Calculations on the (100) surface of NiPdSi2 (Pmn21) (6.8 Å film) with GGA-PBEsol yield a work function of 4.73 eV.